Calculated properties

Q: What does r²SCAN give for Hf0.5Zr0.5O2 in the tetragonal P42/nmc phase (film constrained in plane to the (011) net of the polar phase, biaxially strained by -3%, own lowest-energy orientation, alloy modeled by one Hf16Zr16O64 SQS) (remark: the same calculation in r2SCAN+rVV10 missed its lab check; the tetragonal cell is distorted, and is tetragonal only on average)?
A: The tr(ε^S)/3 (static, relative) is 19.1, the clamped out-of-plane static dielectric constant, with the fourfold axis tilted about 45° from the normal is 15.0, the smallest principal static relative permittivity, strain-clamped is 13.9, the ε_2^S (static, ε_1^S ≤ ε_2^S ≤ ε_3^S, principal values) is 20.6 and the largest principal static ε_r at constant strain is 22.8.

Q: What does r2SCAN+rVV10 give for the reaction O-H* + O-Mo(NtBu)2(NMe2)* → (O)2Mo(NtBu)2* + HNMe2 (later ligand exchange; following O-H* + Mo(NtBu)2(NMe2)2 → O-Mo(NtBu)2(NMe2)* + HNMe2; the grafted Mo is bonded to one O of the surface) on OH-terminated amorphous SiO2 (4.1 OH/nm²) (in-plane supercell area 1.45 nm²) (remark: not checked against measurements; may be largely strain; one patch of a glass that a learned potential made)?
A: The energy of reaction to the separated products is 0.73 eV, the surface reaction energy excluding product desorption is 0.02 eV and the desorption energy of the gas-phase product is 0.70 eV.